Calculated properties

[HSE06 (partly with r2SCAN force constants) + T-matrix and Boltzmann transport] beta-Ga2O3 in C2/m, As on O's site, threefold (two tetrahedral Ga neighbors) O site, charge -1, As relaxed off the site, no free-carrier scattering, 1e20 defects/cm³, 300 K, relaxation-time approximation (remark: the same calculation in r2SCAN missed its lab check on dopants that give free carriers; the defect's scattering is probably a little low): phonon frequency f_50 at 50% of the accumulated κph = 2.0 THz, cutoff phonon mean free path for 50% accumulation of κ_lat = 74 nm
[r2SCAN + T-matrix and Boltzmann transport] diamond (C), H on a lattice site (H_C), neutral, 1 unpaired electron, H relaxed off the site, 1e20 defects/cm³, 300 K, relaxation-time approximation (remark: this method missed its lab check; leaves out scattering by the defect's spin or reorientation): phonon frequency f_50 at 50% of the accumulated κph = 6.1 THz, cutoff phonon mean free path for 50% accumulation of κ_lat = 1100 nm
[HSE06 (partly with r2SCAN force constants) + T-matrix and Boltzmann transport] wurtzite GaN in P63mc, Si on N's site, charge -1, no free-carrier scattering, 1e20 defects/cm³, 300 K, relaxation-time approximation (remark: the same calculation in r2SCAN missed its lab check on dopants that give free carriers; the defect's scattering is probably a little low; the change in the bonds probably reaches beyond the atoms calculated): phonon frequency f_50 at 50% of the accumulated κph = 2.1 THz, cutoff phonon mean free path for 50% accumulation of κ_lat = 900 nm
[HSE06 (partly with r2SCAN force constants) + T-matrix and Boltzmann transport] rutile SnO2 in P4_2/mnm, #136, C-for-Sn substitution (C_Sn), neutral, C relaxed off the site, like an interstitial beside a vacancy, 1e20 defects/cm³, 300 K, relaxation-time approximation (remark: the same calculation in r2SCAN missed its lab check): phonon frequency f_50 at 50% of the accumulated κph = 2.2 THz, cutoff phonon mean free path for 50% accumulation of κ_lat = 53 nm
[HSE06 (partly with r2SCAN force constants) + T-matrix and Boltzmann transport] 4H-SiC in P63mc, Ta on Si's site, 4H polytype, quasi-cubic (k) Si site, charge +1, no free-carrier scattering, 1e20 defects/cm³, 300 K, relaxation-time approximation (remark: the same calculation in r2SCAN missed its lab check on dopants that give free carriers; the defect's scattering is probably a little low; from a small supercell, whose images affect the defect strongly): phonon frequency f_50 at 50% of the accumulated κph = 5.6 THz, cutoff phonon mean free path for 50% accumulation of κ_lat = 110 nm
[PBEsol (partly with r2SCAN force constants) + T-matrix and Boltzmann transport] cubic BAs in F-43m, #216, Si at an interstitial site (Si_i), charge +2, no free-carrier scattering, 1e20 defects/cm³, 300 K, relaxation-time approximation (remark: the same calculation in r2SCAN missed its lab check on dopants that give free carriers; from a small supercell, whose images affect the defect strongly): phonon frequency f_50 at 50% of the accumulated κph = 1.9 THz, cutoff phonon mean free path for 50% accumulation of κ_lat = 930 nm
[r2SCAN + T-matrix and Boltzmann transport] 3C-GaP, H at an interstitial site (H_i), charge -1, no free-carrier scattering, 1e20 defects/cm³, 300 K, relaxation-time approximation (remark: this method missed its lab check on dopants that give free carriers; the defect's scattering is probably a little low; may not be converged in the phonon mesh): phonon frequency f_50 at 50% of the accumulated κph = 1.4 THz, cutoff phonon mean free path for 50% accumulation of κ_lat = 510 nm
[HSE06 (partly with r2SCAN force constants) + T-matrix and Boltzmann transport] zinc-blende Ge0.5Si0.5, Ta-for-Ge substitution (Ta_Ge), ordered model, charge -1, 2 unpaired electrons, no free-carrier scattering, 1e20 defects/cm³, 300 K, relaxation-time approximation (remark: the same calculation in r2SCAN missed its lab check on dopants that give free carriers; leaves out scattering by the defect's spin or reorientation; from a small supercell, whose images affect the defect strongly; the real, disordered material conducts heat much less well): phonon frequency f_50 at 50% of the accumulated κph = 1.3 THz, cutoff phonon mean free path for 50% accumulation of κ_lat = 760 nm